Computed values

r²SCAN on HSE06 geometries gives Hf on Al's site next to a vacancy of Al in alpha-Al2O3 [R-3c] (charge +1, spin 3/2, about C1 symmetry, nucleus: O with 4 Al at 1.87 to 1.99 Å, 4.85 Å from the atom with the most spin) (remark: the ground state is unsure) a quadrupole coupling eQVzz/h of ¹⁷O of 3.10 MHz and a net spin on the atom (in its Voronoi cell) of 0.147 electrons.